First-principles data

At the r2SCAN-L level, NaPSe3 [#2] shows a calculated electronic band gap of 1.21 eV.
According to DFT-r2SCAN, MgCd3S3Se [Cm] has an atomic volume of 25.5 Å³/atom.
At the r2SCAN+SOC level, GaNiZr(10-10) surface [#189] (d_slab = 11.8 Å) shows an electron work function of 3.82 eV.
According to DFT-r2SCAN, Zr at the Hf position in CuTiHf [#123] (substituted fraction x = 1/8) has a near-Fermi-level density of states (DOS, window half-width ≈ 0.4 eV) of 0.656 states/eV per atom.